EtNH2 adsorbed on fluorinated monoclinic HfO2(-111), with 18.3 F per nm², adsorbed as the whole molecule, 0.76 per square nanometre
functional: r2SCAN+rVV10
remark: the surface is metastable, as it has a lower form; a bond of the surface opens
d_min(N_ads-Hf_surf): 2.35 Å
shortest H-bond distance r(H···F), adsorbate N-H donor: 1.99 Å
largest change in C–N bond distance upon adsorption: 0.025 Å
largest change in C–H bond distance upon adsorption: -0.010 Å